First-principles data

crystal & system & functional & remark & lower limit of log10 of the uptake rate on bare Si over that on Al2O3 (400 °C) & lower limit of log10 of the uptake rate on bare Si over that on Al2O3 (500 °C) & lower limit of log10 of the uptake rate on bare Si over that on Al2O3 (600 °C) & upper limit of log10 of the uptake rate on bare Si over that on Al2O3 (400 °C) & upper limit of log10 of the uptake rate on bare Si over that on Al2O3 (500 °C) & upper limit of log10 of the uptake rate on bare Si over that on Al2O3 (600 °C) \\
\hline
clean Si(100)-p(2×2) with buckled dimers vs. amorphous Al2O3 with 7.2 OH/nm² & initial uptake of GeH4 with no inhibitor, precursor at 10 Pa & transition-state theory on optB88-vdW//r2SCAN+rVV10 (no better than guessing on published processes) & r2SCAN+rVV10 missed its lab check on sticking probabilities; first steps on ideal surfaces, not a film's selectivity; one patch of a glass that a learned potential made; the limits are for a further step that takes 1 s or no time; the slab has a lower form; this approach missed its lab check on selectivity; uptake on Al2O3 is rough; uptake on bare Si may be too low & 6.6 & 5.6 & 4.2 & 10.8 & 9.5 & 7.9 \\